Computed values

* Ca3ZnTaNbO9 [P3m1]: r2SCAN meta-GGA conduction-band effective mass 1.85 m₀
* MnFe [Pmma, #51]: DFT-LDA (remark: doubtful: it includes the strain energy of another functional's geometry) ΔE_f -0.15 eV atom⁻¹